{"formula": "AlBP2", "sg": "R3m", "xc": "DFT-PBE", "cell volume per atom [Å³/atom]": 16.2}
{"formula": "Ba2LaTaO6", "sg": "C2/m", "case": "neutral La-on-Ba antisite (La_Ba), 30-atom cell, from the pure elements", "xc": "MACE-MPA-0 (machine-learned potential)", "defect formation enthalpy ΔHf [eV]": -0.37}
{"formula": "ZnGeCSe", "sg": "I212121", "case": "neutral Se-on-C antisite (Se_C), 32-atom cell", "xc": "DFT-PBEsol", "mean outward relaxation of the nearest neighbours around the defect [Å]": 0.411, "largest displacement of a host atom [Å]": 0.655}
{"formula": "Co5NiCu2", "sg": "P2/m", "xc": "PET-OMat-S (machine-learned potential)", "cell volume per atom [Å³/atom]": 11.1}
{"formula": "ScIn3Te4", "sg": "I-42m", "case": "(100) facet, 8.3 Å film", "xc": "DFT-PBEsol", "theoretical band gap [eV]": 0.59}
{"formula": "SbVS4", "sg": "P2/m", "case": "2D sheet, 2 layers", "xc": "DFT (LDA)", "remark": "doubtful", "cleavage energy [J m-2]": 0.34}
{"formula": "TiGeSi", "case": "(010) film, about 8 Å thick (on the ordered crystal's own axes)", "xc": "PW91", "theoretical band gap [eV]": 0.00}
{"formula": "InSbTe3", "case": "2D sheet", "xc": "DFT-PBE", "remark": "doubtful: the average over energy may be far from the value at the Fermi level itself, and can even change the other way", "mean density of states in a window of roughly ±0.4 eV centred on EF [states/eV per atom]": 0.162}